Simulation summary

Formula, Case, Method, Remark, (-/2-) thermodynamic transition level above the valence band edge [eV], (-/2-) thermodynamic transition level below the conduction band edge [eV]
α-quartz SiO2, "Ga–H complex (Ga(Si)–H(i)), net spin 1 μB at charge -1 and 0 μB at charge -2, in a metastable form at charge -1", HSE, one charge is never the lowest (negative U); the pair isn't bound at some charges, 5.68, 2.14